First-principles data

crystal  symmetry  case  method  result
half-Heusler TiRhSb  F-43m  interstitial H  the study of a defect (r2SCAN, against HSE06's band edges)  defect's formation energy in mid-gap, under the growth that favours it 1.72 eV; formation energy of interstitial H⁺ at the valence-band top 0.97 eV
Ge10 Os4 Y5  No. 127  -  r²SCAN  formation energy -0.6 eV per atom
Ni6Cu3GaSi2  P-3m1  (0001) surface, slab: large  r²SCAN  adsorption energy of C by r2SCAN 4.63 eV; adsorption energy of CH3 by r2SCAN 0.72 eV; adsorption energy of C less that of CH3 by r2SCAN 3.91 eV
Cs1 N4 Re1 Si1  No. 164  -  HSE06  calculated least direct gap 2.43 eV
Sr3SnTe4  Cmmm  (100) surface  r²SCAN  surface energy 0.3 J/m²
Bi2 S4 Sn1  No. 166  -  r²SCAN  volume 27 Å³ per atom
N2 Ta1 Ti1  No. 166  -  revTPSS  volume 10 Å³ per atom
As2 B1 Co2 Fe2  No. 87  -  r²SCAN  shear modulus 40 GPa; Young's modulus 108 GPa